HSE06+D3 run on Ga35ScSe36 (P3m1) finished: total magnetic moment per atom = 0.00 μB/atom
r2SCAN run on MoGeSi (P4/nmm) finished: ρ = 7.26 g/cm3, signed distance to the hull of all other phases (positive above) = -6 meV/atom, cohesive energy = 5.04 eV/atom, DOS at the Fermi level = 0.12 per eV per atom
r2SCAN run on MgAs2O6 (P-31m) finished: ρ = 5.01 g/cm3, signed distance to the hull of all other phases (positive above) = -49 meV/atom, cohesive energy = 4.49 eV/atom
r2SCAN run on Zn2GeO4 (001) (P4122), against: GaN finished: VBM depth below vacuum (semi-local functional) = 6.43 eV, electron affinity χ from a semilocal functional = 4.01 eV
r2SCAN+U run on VNbO4 (P21/c) finished: maximum local moment m_max = 1.46 Bohr magnetons, μ_0M_s = 0.00 T
r2SCAN run on Nb6TaSb (210) (Pm-3) finished: work function = 3.81 eV
the study of adsorption in HSE06 (starting from r2SCAN's structures) run on Cu6Pt (0001) (R-3) finished: HSE06 ΔE_ads(H) = -0.445 eV, HSE06 adsorption energy of CO = -1.53 eV, ΔE_ads(H) − ΔE_ads(CO) (HSE06) = 1.09 eV
r2SCAN run on Cd2SrAs2 (P-3m1), neutral Va_Cd defect, Cd-rich regime finished: ΔE_f = 1.77 eV